Simulation summary

When Cd on the As site (Cd_As) in arsenic selenide (As2Se3) [#12] (on the 4i site with 6 Se neighbours at a mean 2.68 Å) is calculated with DD-RSH-CAM, the shortest Cd–Se separation, defect charge -1 is 2.75 Å and the displacement of Cd from the lattice site in charge state -1 is 0.09 Å.